DFT results

According to PBE+D3(BJ), Sn₃GeSi₂N₈ (Pm) (biaxially strained by +1.6% in the (010) plane, cell otherwise fixed) has a mean electron effective mass of 0.22 electron masses.